Calculated properties

Within r²SCAN, the (11-20) surface of CoNiCu3 (R3m) (5.0 Å film) is found to have an average nearest-neighbour interatomic distance of 2.389 Å, a film thickness measured between the outermost atomic centers of 3.624 Å and a shortest nearest-neighbor distance of 2.347 Å.

Within GGA-PBEsol, the (110) surface of TiAu2Cu (P4/mmm) (4.2 Å film) is found to have a surface energy σ of 1.51 J m-2.

The (100) surface of YZrBi (I4/mmm) (8.5 Å film) was studied in mBEEF (remark: doubtful: it includes the strain energy of another functional's geometry), where its surface energy σ equals 1.27 J m-2.

Ta3Mo13 (Amm2) was studied in r2SCAN+SOC, where its DOS within ~0.4 eV of E$_F$ equals 0.485 states/eV per atom.

a Sr$_2$CoCuP$_2$(11$\bar{2}$0) slab (P$\bar{6}$m2) (5.9 Å film) was studied in GGA-PBEsol, where its DOS within ~0.2 eV of E$_F$ equals 0.502 states/eV per atom, its spin polarization near E$_F$ equals 12.75 % and its maximum local spin moment equals 0.438 μ_B.

Co substituting for Pt (site 1 of 3) in Sr2Pt4Ga3As (C222) (1 in 12) was studied in GGA-PBEsol, where its substitution energy E$_{sub}$ equals 1.58 eV.

Indium at the gallium position (InGa) in La$_3$Ga$_4$Cl (I4/mcm) (1 in 16) was studied in AM05 (remark: doubtful: it includes the strain energy of another functional's geometry), where its substitution energy E$_{sub}$ equals 0.41 eV.

Within WC, the (010) surface of Mg2Cd3STe4 (Cm) (9.0 Å film) is found to have an electron affinity χ of 3.80 eV.

Rhodium at the titanium position (RhTi) (8-fold site) in pentatitanium trisilicide (Ti$_5$Si$_3$) (P6$_3$/mcm) (1 in 20) was studied in r²SCAN, where its lattice parameter a equals 7.421 Å, its unit cell dimension c equals 5.093 Å, its average distance from the dopant site to its 8 nearest neighbors equals 2.572 Å and its change in average atomic volume equals -0.992 %.

a Sn$_2$Ge$_3$Se$_4$Te(010) slab (Cm) (8.2 Å film) was studied in GGA-PBEsol, where its surface energy σ equals 0.31 J m-2.

The (11-20) surface of CoRhF6 (R-3) (12.4 Å film) was studied in r²SCAN, where its net spin moment equals 0.50 μ_B/atom.

RbAgO2 (Cmcm) was studied in SCAN, where its enthalpy of formation equals -0.85 eV atom⁻¹.

VMo$_4$GeSi$_2$ (I4/mcm) was studied in OFR2 (remark: doubtful: it includes the strain energy of another functional's geometry), where its enthalpy of formation equals -0.35 eV atom⁻¹.

The (010) surface of Pb6Se5Te (C2/m) (6.5 Å film) was studied in HISS (remark: doubtful: it includes the strain energy of another functional's geometry), where its surface energy σ equals 0.61 J m-2.

A neutral vacancy on the oxygen sublattice (VO) (next to 1 Mn and 2 W) in wolframite-type manganese tungsten oxide (24-atom cell) was studied in r²SCAN, where its calculated max. energy gap near E$_F$ equals 0.918 eV and its calculated HOMO-LUMO energy gap ΔE$_{HL}$ equals 0.918 eV.

A neutral boron-on-rhodium antisite defect (BRh) (14-fold site) in Mg$_2$Rh$_5$CoB$_2$ (P4/mbm) (40-atom cell, from the pure elements) was studied in HSE (remark: doubtful: it includes the strain energy of another functional's geometry), where its energy of formation equals 3.04 eV.

Within GGA-PBEsol, Cd$_2$Hg$_8$Se$_3$STe$_6$ (Pm) is found to have an enthalpy of formation of -0.19 eV atom⁻¹.

Within DFT-LDA, a (100) film of YPd2Ga (about 7 Å thick, with Si for the outermost Ga) is found to have a workfunction of 4.43 eV.

a FrLuSe$_2$(11$\bar{2}$0) slab (R$\bar{3}$m) (10.3 Å film) was studied in HSE, where its surface energy σ equals 0.44 J m-2.

Within GGA-PBEsol, HfFe4Ge2 (P42/mnm) is found to have an enthalpy of formation of -0.33 eV atom⁻¹.

Hf$_3$ScAs$_2$ (P$\bar{4}$m2) was studied in MS-B86bl, where its cell volume per atom equals 18.8 A^3/atom.

Ca3La6BC2Sn3 (C2/m) was studied in PET-OMAD-S (machine-learned potential), where its Voigt–Reuss–Hill shear modulus equals 25.56 GPa, its modulus of elasticity (Hill average) equals 65.87 GPa, its maximum phonon frequency at Γ (simulation cell) equals 370.5 1/cm, its excess enthalpy over a mechanical mixture of P4/mmm CaLa$_2$CSn and P4/mmm CaLa$_2$BSn equals 1.539 meV atom⁻¹, its Hill-averaged Poisson ratio equals 0.288 and its longitudinal wave speed c$_L$ in a polycrystal equals 3.937 km s⁻¹.

Si$_4$CSn$_2$Ge (P$\bar{4}$m2) was studied in HSE (remark: doubtful: it includes the strain energy of another functional's geometry), where its excess enthalpy over a mechanical mixture of P$\bar{4}$m2 Si$_4$CGe$_3$ and P$\bar{4}$m2 Si$_4$CSn$_3$ equals 28.39 meV atom⁻¹.

Rhenium at the titanium position (ReTi) in 1T-titanium(IV) selenide (11.1% Re) was studied in r2SCAN+rVV10 (remark: doubtful), where its total spin moment per cell equals 2.527 μ_B and its maximum local spin moment equals 1.837 μ_B.

Within GGA-PBEsol, SrCaSe$_3$S (Aem2) is found to have an enthalpy of formation of -1.35 eV atom⁻¹.

Silver at the copper position (AgCu) in MgLaCu$_2$Si$_2$ (C2/m) (1 in 8) was studied in SOGGA11, where its DOS within ~0.4 eV of E$_F$ equals 0.369 states/eV per atom.

The (001) surface of YNi2Zn4 (P42/mnm) (6.0 Å film) was studied in DFT-LDA, where its workfunction equals 3.81 eV.

Within SOGGA, the (100) surface of YBiV2O8 (I-4m2) (7.2 Å film) is found to have an ionization energy of 7.17 eV.

Mercury at the sodium position (HgNa) in Fr$_2$NaTlCl$_6$ (Fm$\bar{3}$m) (1 in 4) was studied in HSE, where its calculated max. energy gap near E$_F$ equals 2.017 eV and its calculated HOMO-LUMO energy gap ΔE$_{HL}$ equals 0.000 eV.

Gallium at the germanium position (GaGe) in stannite-type Cu$_2$ZnGeTe$_4$ (1 in 5) was studied in r²SCAN, where its lattice parameter a equals 6.017 Å, its unit cell dimension c equals 11.98 Å, its average distance from the dopant site to its 4 nearest neighbors equals 2.636 Å and its change in average atomic volume equals -0.487 %.

SrCaHgP$_2$ (Cmc2$_1$) was studied in vdW-DF-C09, where its CBM effective mass equals 0.13 m_e.

Cobalt at the zinc position (CoZn) in chalcopyrite zinc germanium diphosphide (I$\bar{4}$2d) (1 in 8) was studied in r²SCAN, where its lattice parameter a equals 5.435 Å, its unit cell dimension c equals 10.70 Å, its average distance from the dopant site to its 4 nearest neighbors equals 2.282 Å and its change in average atomic volume equals -0.715 %.